Calculations on P trapped at a vacancy of W in WSi2 (I4/mmm) with RPBE on rescaled r2SCAN geometries (remark: not checked against measurements) yield a log₁₀(N_vac/N_host) for a trapped P fraction of 0.5 at T = 100 °C of -59.9, a log₁₀(N_vac/N_host) for a trapped P fraction of 0.5 at T = 400 °C of -33.6 and a log₁₀(N_vac/N_host) for a trapped P fraction of 0.5 at T = 800 °C of -21.4.
Calculations on the reaction of water with Si(SiH3)3-Br (a cluster model for silicon previously etched with a halogen) that breaks the Si-Br bond in aqueous solution (4 further explicit waters, in pure water, associative path) with LC-ωPBE-D3(BJ)/SMD//B3LYP-D4 (remark: this method missed its lab check; rough, as its top isn't a saddle) yield a ΔG‡(25 °C, largest rise from reactants or any earlier minimum) of 35.8 kJ mol⁻¹ and a common logarithm of the transition-state theory (TST) rate per bond per second in pure water at 25 °C of 6.5.
With HSE06 on r2SCAN geometries, we obtain for an O atom (bonded to 1 In and 3 Zn at 1.93 to 2.18 Å) in amorphous ternary oxide containing indium and zinc in a mole ratio of 1 to 5 (defect-free, quenched sample 3) (remark: such values missed their lab check; a learned potential made the glass) a C_Q(¹⁷O) of -4.82 MHz.
With r2SCAN with HSE06 band edges, we obtain for Pb on Al's site in ScAl7N8 (Cm) (an ordered alloy, on the 2a site with 4 N neighbours at a mean 1.91 Å) (remark: this method missed its lab check on levels) a ZPL energy for hole capture by the 0 charge state of 3.06 eV, a relaxation energy for hole capture in charge state 0 of 0.82 eV, an average phonon energy for hole capture in charge state 0 of 64 meV, a lower bound on the Huang–Rhys factor S for hole capture in charge state 0 of 13.0, a classical hole capture barrier (q = 0) of 1.52 eV and a photoluminescence linewidth at 300 K for recombination of a valence-band hole with the defect in charge state 0 of 0.59 eV.
Calculations on the gas-phase abstraction Ti(CH3)Cl3 + H → Ti(CH2)Cl3 + H2 with ωB97M-V//ωB97X-D3(BJ) yield a quantum tunnelling correction factor at 100 °C from the Eckart model for the highest transition state of 4.5, a quantum tunnelling correction factor at 200 °C from the Eckart model for the highest transition state of 2.5, a quantum tunnelling correction factor at 300 °C from the Eckart model for the highest transition state of 1.9 and a quantum tunnelling correction factor at 400 °C from the Eckart model for the highest transition state of 1.6.
Calculations on an ordered monolayer of the sulfonic acid C10H5F17O3S (R-SO3H → RSO3* + ½ H2, R = 1H,1H,2H,2H-perfluorodecyl) on pristine (100) facet of Cu (2.25 molecules per nm², 1 per cell) with BEEF-vdW on rev-vdW-DF2 geometries (remark: this kind of calculation missed its lab check; such changes were mostly too negative) yield a WF shift vs. uncoated substrate of -0.89 eV.
Calculations on the removal of one surface atom as AuI(g) on I/Au(100) with 5.9 I atoms nm⁻² adsorbed on the originally clean surface (1.34 nm² cell) with rev-vdW-DF2//r2SCAN+rVV10 (remark: not checked against measurements; an upper bound) yield a minimum removal energy over the sites sampled, any ligands coming from the surface of 3.10 eV.
Calculations on He trapped at a vacancy in Pd (Fm-3m) (He next to 12 Pd) with DFT-r2SCAN (remark: run without spin, though r2SCAN would give the crystal moments) yield an energy quantum of the softest of the three localised helium vibrations with the host held fixed of 44 meV, a second-lowest of the three local vibrational mode energies of He (host atoms fixed) of 44 meV and a vibrational quantum hν of He in a rigid host (stiffest of three modes) of 44 meV.